As replacing In near the interface of Al2O3 on In-terminated InAs(001), 6.8 Å into the InAs from interface 1, the upper cation-terminated (001) face of InAs against Al2O3, at a site bonded to 4 As by TASK (remark: one site in one model; shallow levels aren't counted) → stable charge with the Fermi level at the VBM of InAs 2 e, stable charge with the Fermi level at the CBM of InAs 0.00 e